Calculated properties

r2SCAN+rVV10 on r2SCAN geometries run on Rh (Fm-3m), decohesion at a (111) layer of magnesium atoms substituting for rhodium, Mg areal density 4.0 nm⁻², i.e. 1 per 4 in-plane primitive cells, uncharged cell, interlayer spacing 2.19 Å at the cut (remark: not checked against measurements) finished: relaxed work of separation (both faces together) = 4.99 J/m²
rev-vdW-DF2//r2SCAN+rVV10 run on periodic bulk crystal of AlF3 (R-3c), etch reaction AlF3(s) + PMe3(g) → AlF3(PMe3)(g) (remark: only r2SCAN+rVV10 has a lab check's verdict) finished: overall reaction energy per atom removed = 1.33 eV
HSE06 on r2SCAN geometries run on Fd-3m Si_(1−x)Tl_x with x = 1.56% (7.7×10²⁰ substitutional Tl atoms per cm³), periodic dopants in charge state q = 0, undoped lattice parameters from r2SCAN, w/o SOC (remark: this method missed its lab check) finished: optical effective mass (undoped host with as many holes in rigid bands) = 0.370 m_e, unscreened plasma energy (undoped host with as many holes in rigid bands) = 1.70 eV
rev-vdW-DF2 run on Ru(dmbd)(CO)3 adsorbed on Ru(0001) precovered with 3.8 NH per nm², 1.59 nm² cell, dmbd: 2,3-dimethylbutadiene (remark: this method missed its lab check on clean surfaces; a ligand is bound by another atom than usual; an adsorbed state may be short-lived) finished: change in adsorption energy from the clean surface (positive if weaker) = 0.64 eV
r2SCAN+rVV10 run on SiH3(NiPr2) adsorbed on CH3-terminated Si(111), with one CH3 on each top Si atom, molecularly adsorbed at 0.87 per nm² finished: deformation energy of the surface = 0.00 eV, deformation energy of the adsorbate = 0.00 eV, interaction energy of the deformed adsorbate and surface = -0.42 eV, nonlocal dispersion term of the adsorption energy = -0.32 eV
DD-RSH-CAM run on ZnSe, Ru dopant on a Zn site (RuZn) finished: distance from the Ru atom to its nearest neighbour, Se (charge -1) = 2.50 Å, displacement of the Ru atom from the lattice site (charge -1) = 0.00 Å
ωB97M-V//r2SCAN+rVV10 run on hydroxylated monoclinic HfO2(-111) with 2.3×10¹⁴ cm⁻² terminal and 2.3×10¹⁴ cm⁻² bridging OH groups, reaction O-H* + Hf(NEtMe)4 → O-Hf(NEtMe)3* + HNEtMe (first ligand exchange), 1.31 nm² surface cell (remark: r2SCAN+rVV10 missed its lab check on barriers; a lower path may exist; includes a rearrangement after desorption) finished: overall barrier (largest rise from any state to a later one, desorption included) = 0.28 eV
B2GP-PLYP-D3(BJ)//ωB97X-D3(BJ) run on gaseous Co(MeCp)(CO), name: carbonyl(methylcyclopentadienyl)cobalt (remark: not checked against measurements; spin-contaminated) finished: adiabatic electron affinity = 0.36 eV